Computed values

According to PBEsol, O-deficient orthorhombic Pca2_1 Hf0.75Zr0.25O2 with uncompensated vacancies on 3.12% of the O sites (stress-free, one quasi-random Hf24Zr8O62 cell) (remark: not checked against measurements) has an isotropic aggregate bulk modulus, (K_V + K_R)/2 of 209 GPa and a shear modulus (Voigt–Reuss–Hill average) of 107 GPa.

According to HSE06, Gd-substituted polar orthorhombic HfO2 with Gd on 6.25% of cation sites and 1.56% of the O sites vacant to compensate it (stress-free, one quasi-random Hf30Gd2O63 cell) (remark: not checked against measurements) has an isotropic aggregate bulk modulus, (K_V + K_R)/2 of 209 GPa and a shear modulus (Voigt–Reuss–Hill average) of 107 GPa.

According to r²SCAN+rVV10, P42/nmc-phase ZrO2 whose cation sites are 3.12% Pb and whose O sites are 1.56% vacant, the vacancies compensating the dopant (stress-free, one quasi-random Zr31PbO63 cell) (remark: not checked against measurements) has an isotropic aggregate bulk modulus, (K_V + K_R)/2 of 183 GPa and a shear modulus (Voigt–Reuss–Hill average) of 66 GPa.

According to LDA, polar orthorhombic (Pca21) ZrO2 with Mg on 3.12% of the cation sites and Nb on 6.25% of the cation sites (stress-free, one quasi-random Zr29Nb2MgO64 cell) (remark: not checked against measurements) has an isotropic aggregate bulk modulus, (K_V + K_R)/2 of 217 GPa and a shear modulus (Voigt–Reuss–Hill average) of 107 GPa.

At the HSE06 level, Sb-substituted polar orthorhombic ZrO2 with Sb on 6.25% of cation sites and 1.56% of the O sites vacant to compensate it (stress-free, one quasi-random Zr30Sb2O63 cell) (remark: not checked against measurements) shows an isotropic aggregate bulk modulus, (K_V + K_R)/2 of 190 GPa and a shear modulus (Voigt–Reuss–Hill average) of 99 GPa.

According to r²SCAN, Ba-substituted polar orthorhombic ZrO2 with Ba on 6.25% of cation sites and 3.12% of the O sites vacant to compensate it (stress-free, one quasi-random Zr30Ba2O62 cell) (remark: not checked against measurements) has an isotropic aggregate bulk modulus, (K_V + K_R)/2 of 172 GPa and a shear modulus (Voigt–Reuss–Hill average) of 89 GPa.

At the r²SCAN+rVV10 level, cobalt-doped HfO2, monoclinic P21/c polymorph, 6.25% cation-site substitution, 3.12% of O sites vacant as compensation (stress-free, one quasi-random Hf30Co2O62 cell) (remark: not checked against measurements) shows an isotropic aggregate bulk modulus, (K_V + K_R)/2 of 198 GPa and a shear modulus (Voigt–Reuss–Hill average) of 95 GPa.

According to LDA, Mn-substituted polar orthorhombic HfO2 with Mn on 3.12% of cation sites and 1.56% of the O sites vacant to compensate it (stress-free, one quasi-random Hf31MnO63 cell) (remark: not checked against measurements) has an isotropic aggregate bulk modulus, (K_V + K_R)/2 of 230 GPa and a shear modulus (Voigt–Reuss–Hill average) of 112 GPa.

According to r²SCAN, the polar Pca2₁ phase of ZrO2 with 12.5 cat.% Ta and N on 6.25% of anion sites (stress-free, one quasi-random Zr28Ta4O60N4 cell) (remark: not checked against measurements) has an isotropic aggregate bulk modulus, (K_V + K_R)/2 of 208 GPa and a shear modulus (Voigt–Reuss–Hill average) of 108 GPa.

At the PBEsol level, O-deficient orthorhombic Pca2_1 HfO2 with uncompensated vacancies on 3.12% of the O sites (stress-free, Hf32O62 cell) (remark: not checked against measurements) shows an isotropic aggregate bulk modulus, (K_V + K_R)/2 of 212 GPa and a shear modulus (Voigt–Reuss–Hill average) of 111 GPa.

According to HSE06, ZrO2 (polar orthorhombic, No. 29) doped with La and Nb on 6.25% and 6.25% of the cation sites respectively (stress-free, one quasi-random Zr28La2Nb2O64 cell) (remark: not checked against measurements) has an isotropic aggregate bulk modulus, (K_V + K_R)/2 of 186 GPa and a shear modulus (Voigt–Reuss–Hill average) of 97 GPa.

At the r²SCAN level, polar orthorhombic (Pca21) Hf0.5Zr0.5O2 with Ca on 3.12% of the cation sites, compensating vacancies on 1.56% of the O sites and uncompensated vacancies on 3.12% of the O sites (stress-free, one quasi-random Zr16Hf15CaO61 cell) (remark: not checked against measurements) shows an isotropic aggregate bulk modulus, (K_V + K_R)/2 of 209 GPa and a shear modulus (Voigt–Reuss–Hill average) of 102 GPa.